Simulation summary

Calculations on a Ta atom (in C8H20N2OTa; bonded to 2 N and O, and to 2 O of the surface) of the adsorbed product of the step O-Ta(NtBu)(NEt2)2* + H2O → O-Ta(NtBu)(NEt2)(OH)* + HNEt2 (earlier: Ta(NtBu)(NEt2)3 binds at O-H and loses NEt2 as HNEt2) on hydroxylated (0001) surface of hexagonal La₂O₃ with 10.0 OH groups per nm² (coverage 0.83 per nm²) with r2SCAN ΔSCF on r2SCAN+rVV10 geometries (remark: its lab check passed, but had no case like this; one of several forms of this termination; the surface is metastable, as it has a lower form; its calibration, in a metal, may not carry over; the product may have lower forms; a little less sure, as it converged slowly; less sure for a transition metal in a compound) yield a Ta 4f7/2 binding energy (referenced to the vacuum level of the adsorbate-free surface, calibrated to one measured line) of 28.09 eV.
With PBEsol on r2SCAN geometries, we obtain for Au dissolved in hexagonal molybdenum monophosphide (P-6m2) (rich limits set by the pure elements or spontaneous vacancies, ignoring other compounds) (remark: the same calculation in r2SCAN missed its lab check; this route is in doubt) an activation energy for Mo-vacancy-mediated diffusion at equilibrium under Mo-rich conditions, referenced to the most stable site of 7.72 eV and an activation energy for Mo-vacancy-mediated diffusion at equilibrium under P-rich conditions, referenced to the most stable site of 4.65 eV.